DFT results

| Formula | Space group | Method | Bulk modulus [GPa] |
|---|---|---|---|
| AlMn3Nb2 | P4/mmm, No. 123 | PET-OMat-S (machine-learned potential) | 163 |
| TlNiScF6 | P312 | r2SCAN | 41 |
| HfNb3Co8Cu4 | Pm-3m | SevenNet-l3i5 (machine-learned potential) | 213 |
| CoF6Ir | P3, No. 143 | PET-OMat-S (machine-learned potential) | 34 |
| NiRu3 | Imm2, No. 44 | HSE03 | 319 |
| AgCdS2Tl | P2/c, No. 13 | PBEsol | 29 |
| PSSb2Sc4 | P4/mmm, No. 123 | HSE06 | 85 |
| AuNi2Zr5 | P-4m2, No. 115 | SevenNet-0 (machine-learned potential) | 111 |
| Ag4AlGa | Pmc2_1, No. 26 | PBEsol | 108 |
| Ag2S4SnZn | P-42c, No. 112 | MACE-MPA-0 (machine-learned potential) | 51 |
| PtSTe | F-43m, No. 216 | SevenNet-0 (machine-learned potential) | 24 |
| Ag2AlAuSc4 | R-3m, No. 166 | PBEsol | 95 |
| CsCl-type AuSc | - | r2SCAN | 117 |
| Fe5MnNi6 | Immm | SevenNet-l3i5 (machine-learned potential) | 211 |
| Cl6InTi | R-3, No. 148 | r2SCAN | 29 |
| C14H8S2 | P2_1/c, No. 14 | HSE06+D3(BJ) | 11 |